## Ge3SiO8 (space group C2)
r2SCAN meta-GGA results
lattice constant a: 7.048 Å
lattice constant b: 7.039 Å
lattice constant c: 7.021 Å